Calculated properties

compound & symmetry & method & clamped-ion dielectric permittivity ε(∞) & index of refraction (n) & linear birefringence & R (below E$_g$) & electronic polarisability [Å³ per formula unit] \\
\hline
Cu6ZrWS8 & F-43m & hybrid DFT (HSE06) & 5.52 & 2.35 & 0.000 & 0.162 & 47.7 \\